{"compound": "tetragonal HfZr₂Ti₂N₅", "space_group": "I4mm, No. 107", "system": "neutral Ti-on-Zr antisite (site 2 of 2), 50-atom cell, chemical potentials of the pure elements", "method": "OFR2", "remark": "doubtful: it includes the strain energy of another functional's geometry", "energy of formation [eV]": 0.1}